Calculated properties

At the hybrid DFT (HSE06) level, PtRu in Pmmn, No. 59 shows a calculated band gap of 0.00 eV. According to rev-vdW-DF2, Zr2AgAl in I4/mmm has a calculated band gap of 0.00 eV. Experiment gives unstrained PbSe (halite, Fm-3m) a band gap of 0.26 eV (298 K). According to hybrid DFT (HSE06), clausthalite (PbSe) (-2.4% biaxial strain in the (110) plane) has a calculated band gap of 0.44 eV. At the hybrid DFT (HSE06) level, SrPb2Se3 in P-3m1 shows a calculated band gap of 1.57 eV.